Computed values

| Compound | System | Method | min. WBI, Ge–O(ligand carboxyl) | Maximum Ge–O(carboxyl) Wiberg bond index (WBI) | Wiberg index W_Ge–OH |
|---|---|---|---|---|---|
| aqueous [Ge(C3H2O4)2(OH)2]²⁻ ion | octahedral, singlet, ligand bound by 4 carboxyl O; ligand, in any protonation state: malonate | ωB97M-V/SMD//B3LYP-D4 with no outer waters | 0.46 | 0.47 | 0.65 |